First-principles data

compound  space group  theory  magnetic moment [μ_B/atom]
GeSbZr  P4/nmm  r2SCAN+rVV10  0.0